Computed values

[r2SCAN+rVV10] ordinary germanium-germanium bond near the boundary between nitridated GeO₂ and the Ge(001) surface, 1.1 Å into the Ge from interface 2, total charge 0, reaction: among the atoms of Ge-Ge + HF, a step that breaks Ge-Ge and F-H and forms Ge-H, Ge-H and Ge-F (remark: one path at one site in one model; a more direct path may be much lower; not checked against measurements): energy of the transition state relative to the neutral site alone and HF in the gas = 1.50 eV
[r2SCAN+rVV10] ordinary Al–O bond in the vicinity of the interface of amorphous Al₂O₃ on amorphous In₃GaZn₂O₈, 0.0 Å into the amorphous Al2O3 from interface 1, total charge 0, reaction: among the atoms of Al-O + HF, a step that breaks Zn-O, Zn-O, O-H, O-Al and Al-O and forms Ga-O, Zn-O, Zn-O, Zn-O, O-H and Al-O (remark: one path at one site in one model; a more direct path may be much lower; may include a change elsewhere in the stack; not checked against measurements): energy of the transition state relative to the neutral site alone and HF in the gas = 0.10 eV
[RPBE] ordinary Zn–O bond in the vicinity of the interface of amorphous Al₂O₃ on amorphous InGaZn₄O₇, 0.2 Å into the amorphous Al2O3 from interface 1, total charge 0, reaction: among the atoms of Zn-O + HF, a step that breaks Zn-O, O-H, O-Al, Al-O, Al-O, Al-O, Al-O and F-H and forms Ga-O, O-Al, O-Al, O-Al, Al-O, Al-F, Al-O, Al-O, Al-O, Al-F, Al-O and O-H (remark: one path at one site in one model; a more direct path may be much lower; an end point may not be fully relaxed; more than one step, with one saddle converged; not checked against measurements): energy of the transition state relative to the neutral site alone and HF in the gas = 1.43 eV
[RPBE] ordinary Zn–O bond in the vicinity of the interface of amorphous HfO₂ on amorphous InGaZn₄O₇, 1.9 Å into the amorphous InGaZn4O7 from interface 2, total charge 0, reaction: among the atoms of Zn-O + HF, a step that breaks Zn-O, Zn-F, O-Hf, Hf-O and O-H and forms Zn-F, O-Hf, O-H and Hf-O (remark: one path at one site in one model; a more direct path may be much lower; may include a change elsewhere in the stack; an end point may not be fully relaxed; not checked against measurements): energy of the transition state relative to the neutral site alone and HF in the gas = 0.85 eV
[hybrid DFT (HSE06)] a regular Zn-O bond near the interface of amorphous HfO2 on amorphous InGaZnO4, 0.4 Å into the amorphous HfO2 from interface 1, total charge 0, reaction: among the atoms of Zn-O + HF, a step that breaks Ga-O, Ga-O, Zn-O, Zn-O, O-H, Hf-O and Hf-O and forms Zn-O, O-H and Hf-O (remark: one path at one site in one model; a more direct path may be much lower; more than one step, with one saddle converged; not checked against measurements): energy of the transition state relative to the neutral site alone and HF in the gas = 0.88 eV